compound	system	theory	remark	q for E_VBM ≤ EF ≤ E_CBM in a-In2O3 [e]
N replacing O, plus added F, near the interface of an amorphous HfO2 layer on amorphous In2O3	0.6 Å into the amorphous In2O3 from interface 1	HSE	one site in one model; shallow levels aren't counted; the defect moves or rebonds away from this site; a more oxidized form may be more stable; its depth differs with its charge	4